monoclinic HfO2 (P2_1/c), (Si_{Hf} + Ta_{Hf}) complex, charge 0, spin 1/2, about C1 symmetry, nucleus: Hf with 7 O at 2.04 to 2.24 Å, 3.46 Å from the atom with the most spin
functional: DD-PBE0 on HSE06 geometries
Voronoi spin population of the atom: 0.010 electrons

3C-SiC (F-43m), Mn on Si's site, 3C polytype, charge 0, spin 3/2, about Cs symmetry, nucleus: Si with 4 C at 1.87 to 1.89 Å, 3.12 Å from the atom with the most spin, mean of 2 alike
functional: PBEsol on HSE06 geometries
Voronoi spin population of the atom: 0.024 electrons